Computed values

| Compound | Space group | Functional | Shear modulus [GPa] | Young's modulus [GPa] |
|---|---|---|---|---|
| BaSnS2 | P2_1/c | r²SCAN+rVV10 | 17 | 44 |
| LaGaTe2 | Cmcm | r²SCAN+rVV10 | 23 | 60 |
| Ca2LaCu6 | Imma | DFT-r2SCAN | 23 | 62 |
| AgZnGaSe3 | C222_1 | DFT-r2SCAN | 22 | 59 |